Within PBE0, LuYGe<sub>2</sub>O<sub>7</sub> (C2) is found to have a computed widest gap near the Fermi level of 6.550 eV and a computed gap between filled and empty levels of 6.550 eV.

Within r2SCAN, CdPb<sub>2</sub>SSe<sub>2</sub> (I4mm) is found to have a lattice constant a of 4.247 Å and a lattice constant c of 17.70 Å.

Within PBEsol, AlAu<sub>5</sub>Mg<sub>4</sub>(101) (P4/mmm) (12.7 Å slab) is found to have a work function of 3.96 eV.

Hf<sub>8</sub>B<sub>3</sub>C<sub>5</sub> (I4/mmm) was studied in v2-sregTM, where its density of states within about 0.4 eV of the Fermi level equals 0.325 states/eV per atom.

Nb<sub>3</sub>Ti<sub>4</sub>(001) (I4/mmm) (11.1 Å slab) was studied in HSE06, where its density of states within about 0.2 eV of the Fermi level equals 1.376 states/eV per atom.

Within PBEsol+SOC, VTi<sub>3</sub>N<sub>4</sub> (Pm-3m) is found to have a density of states within about 0.4 eV of the Fermi level of 0.562 states/eV per atom, a largest spin moment on one atom of 0.642 μB and a largest orbital moment on one atom, in size of 0.014 μB.

GaCu<sub>2</sub>CaGe (Imm2) was studied in r2SCAN, where its formation energy equals -0.34 eV per atom.

As at the Te position (site 1 of 7) in W<sub>4</sub>STe<sub>7</sub> (P3m1) (1 out of 28) was studied in r2SCAN+rVV10 (remark: doubtful), where its net spin moment of the cell equals 0.333 μB and its largest spin moment on one atom equals 0.056 μB.

Within PBEsol, YTe<sub>2</sub> (P4/nmm) is found to have a formation energy of -1.22 eV per atom.

Within HSE06, Sn<sub>2</sub>Ta(0001) (P6<sub>4</sub>22) (9.8 Å slab) is found to have a density of states within about 0.2 eV of the Fermi level of 0.756 states/eV per atom.

Al<sub>5</sub>N<sub>2</sub>PSb<sub>2</sub> (Imm2) was studied in HSE06, where its density of states within about 0.4 eV of the Fermi level equals 0.154 states/eV per atom.

Within PBEsol, a neutral Ta-on-Al antisite in Ta3AlB8 (P6/mmm) (48-atom cell) is found to have a density of states within about 0.4 eV of the Fermi level of 0.265 states/eV per atom.